Simulation summary

compound; space group; case; method; remark; result
Ge3N4; I-43d; -; GLLB-SC; doubtful; hole effective mass mh* harmonically averaged over directions 1.726 m_0
NaAlTe2; I4/mcm; +4.5% uniaxial strain along [100], other dimensions held; DFT-PBEsol; -; "mean NN distance 2.836 Å; minimum first-shell distance around Te 2.652 Å; largest Te–ligand distance in the first coordination shell 2.652 Å"
trigonal Ge2SbAsTe5; P3m1; +1.6% (0001) biaxial strain, out-of-plane dimension fixed; HSE06@PBE; -; calculated band gap Eg 0.46 eV
rhombohedral HgPbF3; R3c; using the CaHgF3 cell parameters; DFT (r2SCAN); -; calculated band gap Eg 0.00 eV
argutite (germanium oxide); -; -; DFT-PBEsol; doubtful; ΔE (vs. P6222 phase) -213.7 meV atom⁻¹
hexagonal close-packed elemental silver; -; -; SCC-DFTB (tight binding); without LO-TO splitting; ω_max(Γ) 106 1/cm
Cu3Co; P4/mmm; -; PET-OMat-S (machine-learned potential); without LO-TO splitting; ω_max(Γ) 265 1/cm
SbNi2AlO6; R3; -1% biaxial strain in the (0001) plane; PET-OMat-S (machine-learned potential); -; "strain energy 2.425 meV atom⁻¹; direction-averaged in-plane stress σip (positive for tension) -3.682 GPa"